DFT results

Calculations on trichloro(propyl)silane adsorbed on amorphous HfO2 surface with an OH density of 6.7 nm⁻² (1.19 nm² cell) with HSE06-D3(BJ)//r2SCAN+rVV10 (remark: not checked against measurements; includes a rearrangement of the surface; one patch of a glass that a learned potential made) yield a molecular adsorption energy (negative if bound) of -1.16 eV.
With HSE06-D3(BJ)//r2SCAN+rVV10, we obtain for isopropoxodimethylaluminium adsorbed on methylated amorphous SiO2 (a model of SiOCH), with 2.8 Si-CH3 and 1.4 OH per nm² (1.45 nm² cell) (remark: not checked against measurements; one patch of a glass that a learned potential made; the slab may have a lower form) a molecular adsorption energy (negative if bound) of -1.52 eV.
With rev-vdW-DF2//r2SCAN+rVV10, we obtain for (tert-butylimido)tris(dimethylamido)tantalum adsorbed on a full inhibitor layer of (dimethylamino)trimethylsilane (bound by SiMe3(NMe2) → SiC5H14N* + ½ H2; 1.9 per nm²) on pristine Ru(0001) (1.57 nm² cell) (remark: not checked against measurements) a molecular adsorption energy (negative if bound) of -0.17 eV.
With rev-vdW-DF2//r2SCAN+rVV10, we obtain for Mo(CO)6 adsorbed on a full inhibitor layer of pyridine (bound by pyridine → C5H4N* + ½ H2; 4.6 per nm²) on pristine Mo(110) (1.54 nm² cell) (remark: not checked against measurements) a molecular adsorption energy (negative if bound) of -0.35 eV.
With optB88-vdW//r2SCAN+rVV10, we obtain for SiH2I2 adsorbed on a full inhibitor layer of butanethiol (bound by BuSH → C4H9S* + ½ H2; 6.1 per nm²) on bare Cu(111) (1.48 nm² cell) (remark: not checked against measurements) a molecular adsorption energy (negative if bound) of -0.43 eV.
Calculations on dimethylbis(methylcyclopentadienyl)hafnium adsorbed on hydroxylated m-ZrO2(-111) with 4.5 bridging OH/nm² (1.33 nm² cell) with r2SCAN+rVV10 (remark: not checked against measurements) yield a molecular adsorption energy (negative if bound) of -1.12 eV.
With rev-vdW-DF2//r2SCAN+rVV10, we obtain for (2,4-dimethylpentadienyl)(ethylcyclopentadienyl)ruthenium adsorbed on a-Si3N4 surface bearing 4.3 NH2 groups and 4.3 NH groups per nm² (1.16 nm² cell) (remark: not checked against measurements; one patch of a glass that a learned potential made; the slab has a lower form) a molecular adsorption energy (negative if bound) of -0.83 eV.
Calculations on MoCl5 adsorbed on pristine W(110) (1.13 nm² cell) with r2SCAN+rVV10 (remark: a lower, reacted state exists) yield a molecular adsorption energy (negative if bound) of -6.79 eV.
Calculations on tricarbonyl(2,3-dimethylbutadiene)ruthenium adsorbed on bare Co(0001) (0.84 nm² cell) with optB88-vdW//r2SCAN+rVV10 (remark: not checked against measurements) yield a molecular adsorption energy (negative if bound) of -2.42 eV.
With RPBE//r2SCAN+rVV10, we obtain for (cyclopentadienyl)tris(dimethylamido)hafnium adsorbed on clean C54-TiSi2(001) (1.57 nm² cell) (remark: not checked against measurements; the adsorbed molecule has a nearly broken bond; the slab has a lower form) a molecular adsorption energy (negative if bound) of 0.78 eV.
Calculations on (dimethylamino)trimethylsilane adsorbed on Si0.5Ge0.5(100)-(2×1), with one H on each dimer atom (1.22 nm² cell) with rev-vdW-DF2//r2SCAN+rVV10 (remark: not checked against measurements; one random arrangement of the alloy) yield a molecular adsorption energy (negative if bound) of -0.46 eV.
Calculations on tetrakis(dimethylamido)hafnium adsorbed on a full inhibitor layer of butanethiol (bound by BuSH + OH* → C4H9S* + H2O; 3.1 per nm²) on amorphous Ta2O5 with 4.7 OH per nm² (1.27 nm² cell) with optB88-vdW//r2SCAN+rVV10 (remark: not checked against measurements; one patch of a glass that a learned potential made; the slab has a lower form) yield a molecular adsorption energy (negative if bound) of -1.68 eV.
With r2SCAN+rVV10, we obtain for Mo(CO)6 adsorbed on a full inhibitor layer of hexafluoroacetylacetone (enol) (bound by Hhfac + OH* → C5HO2F6* + H2O; 2.7 per nm²), less one molecule per cell, on amorphous Al2O3 with 7.2 OH per nm² (1.11 nm² cell) (remark: not checked against measurements; one patch of a glass that a learned potential made; the slab has a lower form) a molecular adsorption energy (negative if bound) of -0.61 eV.
With r2SCAN+rVV10, we obtain for dicarbonyl(methylcyclopentadienyl)(nitrosyl)molybdenum adsorbed on NH2/NH3-terminated AlN(0001), with NH2 on 3/4 and NH3 on 1/4 of the topmost Al atoms (1.00 nm² cell) (remark: not checked against measurements; the polar slab has an unscreened field) a molecular adsorption energy (negative if bound) of -0.70 eV.
With optB88-vdW//r2SCAN+rVV10, we obtain for tetrakis(dimethylamido)zirconium adsorbed on a full inhibitor layer of bis(dimethylamino)dimethylsilane (bound by SiMe2(NMe2)2 → SiC4H12N* + C2H6N*; 1.1 per nm²), less one molecule per cell, on pristine (100) surface of TiN (1.78 nm² cell) (remark: not checked against measurements; its electronic state is in doubt) a molecular adsorption energy (negative if bound) of -3.05 eV.
Calculations on SnCl4 adsorbed on Si(100)-2×1:H, with a single H on every dimer atom (1.18 nm² cell) with ωB97M-V//r2SCAN+rVV10 (remark: not checked against measurements) yield a molecular adsorption energy (negative if bound) of -0.51 eV.
With optB88-vdW//r2SCAN+rVV10, we obtain for Hf(NO3)4 adsorbed on amorphous MoO3 with 4.1 OH per nm² (a model of molybdenum's native oxide) (1.46 nm² cell) (remark: not checked against measurements; one patch of a glass that a learned potential made) a molecular adsorption energy (negative if bound) of -1.37 eV.